Q: What does transition-state theory on rev-vdW-DF2//r²SCAN+rVV10 (no better than guessing on published processes) give for the initial uptake of dichlorobis(cyclopentadienyl)hafnium after the inhibitor acetylacetone (enol) (100 Pa; a layer with a one-molecule gap in each cell wherever it stays) on clean Ru(0001) surface versus an a-HfO2 surface with 6.7 OH groups per nm² (precursor pressure at the surface 10 Pa) (remark: this method missed its lab check on sticking probabilities; first steps on ideal surfaces, not a film's selectivity; one patch of a glass that a learned potential made; the limits are for a further step that takes 1 s or no time; this approach missed its lab check on selectivity; uptake on HfO2 may be too low; uptake on Ru(0001) is rough)?
A: The lower estimate of log10 of the relative uptake rate, Ru(0001) vs. HfO2, at T = 150 °C is 8.0, the lower estimate of log10 of the relative uptake rate, Ru(0001) vs. HfO2, at T = 250 °C is 6.2, the upper limit of log10 of the uptake rate on Ru(0001) over that on HfO2 at 150 °C is 17.6 and the upper limit of log10 of the uptake rate on Ru(0001) over that on HfO2 at 250 °C is 16.5.